Calculated properties

| Compound | Space group | Functional | Result |
|---|---|---|---|
| YMgAl | P63/mmc | DFT (r2SCAN) | interband imaginary permittivity ε″ at 0.5 eV 29; interband imaginary permittivity ε″ at 0.75 eV 21; interband imaginary permittivity ε″ at 1 eV 20; interband imaginary permittivity ε″ at 1.25 eV 24; interband imaginary permittivity ε″ at 1.5 eV 29; interband imaginary permittivity ε″ at 2 eV 27 |
| NbSe3 | Cmcm | r2SCAN+rVV10 | average imaginary part of the interband relative permittivity (800–2500 nm) 8.6 |
| YPd6Sn | P4/mmm | DFT (r2SCAN) | occupation n_4d per Y atom 2.0; occupied Y 4d band centre relative to EF -2.74 eV; occupation n_4d per Pd atom 9.4; occupied Pd 4d band centre relative to EF -2.70 eV; occupation n_5s per Sn atom 1.4; occupied Sn 5s band centre relative to EF -7.59 eV |
| C28H24N2O2S | C2 | hybrid DFT (HSE06) | calculated electronic band gap 4.6 eV |
| Sc8CSe3S3 | R-3m | DFT (r2SCAN) | Sc 3d contribution to N(EF) in states per eV per Sc atom 0.85; C 2p contribution to N(EF) in states per eV per C atom 0.030; Se 4p contribution to N(EF) in states per eV per Se atom 0.066; S 3p contribution to N(EF) in states per eV per S atom 0.049 |
| Cs7Fe2O8 | P21/c | r2SCAN+U | electron effective mass along a 24 m0 |
| TiNi9Sb2 | P4/mmm | DFT (r2SCAN) | N(EF) including spin-orbit coupling 0.69 per eV per atom |
| Cu5Zn2Si | I4/mmm | DFT (r2SCAN) | E_f -0.1 eV/atom |